Calculated properties

[PBEsol+DMFT] O2 Ti3 V1 Zr2 (Imm2): maximum PM-phase persistent d-shell moment = 0.393 Bohr magnetons, largest instantaneous d-electron local moment = 1.956 Bohr magnetons, mass enhancement m*/m = 1.232
[PBEsol+DMFT] Ag1 Al2 V1 (P4/mmm): maximum PM-phase persistent d-shell moment = 0.246 Bohr magnetons, largest instantaneous d-electron local moment = 1.857 Bohr magnetons, mass enhancement m*/m = 1.246